Simulation summary

formula & system & method & remark & ΔE of ligand uptake [eV] \\
\hline
fluorinated ($\bar{1}$11) surface of monoclinic ZrO$_2$ with 18.0 F atoms per nm² & reaction Zr(CH3COO)3* + F* + CH3COOH(g) → Zr(CH3COO)4* + HF(g) at a top Zr atom (originally bonded to 6 F; already out on the surface, 6.4 Å from its lattice site), on a reconstructed surface, cell area 1.33 nm² & ωB97M-V//r2SCAN+rVV10 & not checked against measurements; includes a rearrangement of the surface; the surface has many rebuilt forms, and lower ones may exist; the surface is metastable, as it has a lower form & 0.07 \\
GaN(0001), with three F for every four top Ga atoms & reaction Ga(hfac)2* + F* + Hhfac(g) → Ga(hfac)3* + HF(g) at a top Ga atom (originally bonded to 3 N and 3 F), 1.40 nm² cell & rev-vdW-DF2//r2SCAN+rVV10 & not checked against measurements; a state may be metastable; crowded by its periodic images; the polar slab has an unscreened field & -0.29 \\
HfF$_4$ surface with (100) orientation & reaction Hf* + en(g) → Hf(en)* (en = ethylenediamine) at a top Hf atom (originally bonded to 6 F), 1.52 nm² surface cell & HSE06-D3(BJ)//r2SCAN+rVV10 & not checked against measurements & -2.79 \\
fluorinated alpha-Al$_2$O$_3$(0001), 10.2 F/nm² & reaction Al* + DME(g) → Al(DME)* (DME = 1,2-dimethoxyethane) at a top Al atom (originally bonded to 3 F and 3 O), on a reconstructed surface, cell area 1.37 nm² & r2SCAN+rVV10 & not checked against measurements; a state may be metastable; the surface has many rebuilt forms, and lower ones may exist & -2.49 \\